adsorbed Bi 4-mer on O-modified Ru(0001) (2×2 adlayer, θ = 1/4, hcp threefold sites), lowest-energy non-flat-lying structure
functional: r2SCAN+rVV10
remark: the slab's magnetism may be an artefact
shortest Bi-Bi distance in the cluster: 3.01 Å
nearest-neighbour distance to surface Ru: 2.74 Å
net atomic charge summed over the cluster, Bader method: 0.89 e
cluster-projected net spin moment, Hirshfeld scheme: 0.0 Bohr magnetons
E_adh, frozen free-cluster reference (positive = bound): 7.73 eV

TaCl5 adsorbed on Si(110), with one H on each top Si atom, coverage 0.80 per nm², intact
functional: rev-vdW-DF2//r2SCAN+rVV10
remark: not checked against measurements
E_ads (negative for stable adsorption): -0.44 eV

Co/Si-terminated CoSi2(110) with one outermost Co atom replaced by F, relaxed F position: off-site
functional: rev-vdW-DF2
remark: this method missed its lab check on pure metals
substitution energy with F referenced to HF(g) − ½ H2(g) and Co to ferromagnetic bulk Co: -0.08 eV
segregation energy relative to the equivalent site 3.8 Å below the surface (negative if this site is favored): -2.48 eV

BPSG with an atomic ratio B:P:Si = 3:2:14 (modeled as Si28B6P4O75), reaction B-O + H2O → B-OH + H-O of one molecule with one B-O bond, at a single typical bond 1.37 Å long, where the attacked boron has 3 B–O bonds and the leaving oxygen has 1 O–B and 1 O–Si bonds 138° apart
functional: r2SCAN+rVV10
remark: this method missed its lab check on reaction energies; the glass is a bond-switching model
ΔGr (T = 25 °C, pi = 1 bar for every gas): 0.27 eV
ΔGr (T = 400 °C, pi = 1 bar for every gas): 0.86 eV
ΔGr (T = 900 °C, pi = 1 bar for every gas): 1.60 eV

clean (111) surface of bixbyite Y2O3, reaction Y* + NbCl5(g) → [1 Nb in Y's place, with 2 Cl adsorbed]* + YCl3(g) at a top Y atom (originally bonded to 5 O), lateral cell area of 1.94 nm²
functional: rev-vdW-DF2//r2SCAN+rVV10
remark: not checked against measurements
ΔE_conv: -4.30 eV

the reaction W(CH3NCH2)(N(CH3)2)* → W(N(CH3)2)* + CH3NCH2* on W(110)
functional: harmonic transition-state theory on rev-vdW-DF2
remark: this method missed its lab check on barriers
base-10 logarithm of the forward reaction rate constant in s⁻¹ at 200 °C: 1.0
base-10 logarithm of the forward reaction rate constant in s⁻¹ at 300 °C: 3.1
base-10 logarithm of the forward reaction rate constant in s⁻¹ at 400 °C: 4.7
lg(k_rev/s⁻¹) at 300 °C, site-normalised, unit coverages: 8.1

4H-SiC in P63mc, B on C's site, 4H polytype, quasi-cubic (k) C site, charge -1, no free-carrier scattering, 1e20 defects/cm³, averaged over directions
functional: HSE06 (partly with r2SCAN force constants) + T-matrix and Boltzmann transport
remark: the same calculation in r2SCAN missed its lab check on dopants that give free carriers; the defect's scattering is probably a little low; the change in the bonds probably reaches beyond the atoms calculated
phonon thermal conductivity kph at 300 K for a Casimir length of 20 nm: 31.7 W m-1 K-1
phonon thermal conductivity kph at 300 K for a Casimir length of 100 nm: 90.1 W m-1 K-1
phonon thermal conductivity kph at 300 K for a Casimir length of 1000 nm: 225 W m-1 K-1

gaseous Mo(OH), name: hydroxomolybdenum
functional: binary-encounter-Bethe (BEB) theory on Hartree-Fock orbitals with an ωB97M-V threshold
remark: not checked against measurements; Hartree-Fock's electronic state may differ from DFT's
electron-impact ionisation rate coefficient for Maxwellian electrons at kT = 2 eV: 6.3e-16 m³/s
electron-impact ionisation rate coefficient for Maxwellian electrons at kT = 3 eV: 3.4e-15 m³/s
electron-impact ionisation rate coefficient for Maxwellian electrons at kT = 5 eV: 1.6e-14 m³/s
electron-impact ionisation rate coefficient for Maxwellian electrons at kT = 10 eV: 6.4e-14 m³/s

α-aluminum oxide, substitutional phosphorus impurity at the aluminum site, overall spin moment 1 μB when the defect charge is +1, 0 μB when it is 0
functional: hybrid DFT (HSE06)
remark: one charge is never the lowest (negative U)
mass-weighted displacement ΔQ between charge states +1 and 0: 1.64 amu^½ Å
maximum displacement of any atom between the q = +1 and q = 0 geometries: 0.14 Å

H_i in a-InGaZnO4, charge: -1, species: hydroxyl, metal neighbors of O: Ga 1.96 Å, Zn 2.15 Å, In 2.63 Å, H to next O: 2.89 Å
functional: DFT (r2SCAN)
remark: a learned potential made the glass; this method's wavenumbers just missed their lab check
harmonic ν(O-H): 3759 1/cm
interatomic distance of the O–H bond: 0.965 Å
QB(H): 0.58 e

aqueous hydrolysis of SiF3-OH at the Si–O linkage, microsolvated by 3 additional waters, in pure water, associative channel
functional: LC-ωPBE-D3(BJ)/SMD//B3LYP-D4
remark: this method missed its lab check
effective activation Gibbs energy at 25 °C (maximum rise above the lowest preceding minimum, reactants included): 25.3 kJ/mol
log10 of the reaction rate per bond in 1/s from the Eyring equation for pure water at 25 °C: 8.4

CH⁺ formation from gaseous HCS⁺ by neutral loss of S
functional: ωB97M-V//ωB97X-D3(BJ)
remark: not checked against measurements
dissociation energy D_0: 9.13 eV

amorphous mixed oxide of indium, gallium and zinc in the atomic proportions 10:1:1, O atom (neighbours Ga at 1.89 Å (which has 4 O), Zn at 2.17 Å (4 O), In at 2.18 Å (5 O), In at 2.32 Å (5 O); 2.42 Å from the defect) at an O vacancy (charge +2; the missing O was bonded to 2 In, 1 Ga and 1 Zn; nearest metals Zn at 1.9 Å, In at 2.3 Å, In at 2.5 Å, Ga at 2.5 Å and Ga at 3.6 Å)
functional: HSE06 ΔSCF on r2SCAN geometries
remark: not checked against measurements; a learned potential made the glass; without the cell's charged background, about 0.2 eV higher per unit of positive charge
EB(O 1s) − ⟨EB(O 1s, defect-free film)⟩: 0.73 eV

amorphous HfF4, reaction Hf* + 4 F* + 2 Si(CH3)3(OCH3)(g) → Hf vacancy + HfF2(OCH3)2(g) + 2 SiF(CH3)3(g) at a top Hf atom (originally bonded to 6 F), lateral cell area of 1.39 nm²
functional: ωB97M-V//r2SCAN+rVV10
remark: r2SCAN+rVV10 missed its lab check on which materials etch; one site of one small amorphous model
overall reaction energy, normalised to the number of atoms removed: 2.77 eV

Ce-doped polar orthorhombic HfO2 (Pca2₁) with Ce on 37.5% of cation sites, stress-free, single Hf20Ce12O64 special quasirandom structure, lowest-barrier path found without constraints for polarization reversal in 32 formula units
functional: DFT (r2SCAN)
remark: not checked against measurements; the polar phase is strongly distorted
transition-state energy for polarization switching, relative to the initial polar state: 1.4 meV per formula unit

electron attachment to an isolated AsH2(NCO) molecule with dissociation into neutral AsH2 and the NCO⁻ anion
functional: PBE0-D3(BJ)//ωB97X-D3(BJ)
remark: not checked against measurements
Eth (thermochemical, 0 K): -0.25 eV